Computed values

Formula; System; Theory; Remark; Quadrupole coupling C_Q of ¹⁷O [MHz]
amorphous InGaZnO4; "O atom (bonded to 2 In and 1 Zn; 3.69 Å from the defect) at an O vacancy (charge 0; the missing O was bonded to 1 In, 1 Ga and 1 Zn; nearest metals Ga at 1.7 Å, Zn at 1.8 Å, In at 2.4 Å, Zn at 3.2 Å and In at 3.4 Å)"; LAK on r2SCAN geometries; "such values missed their lab check; a learned potential made the glass"; 4.78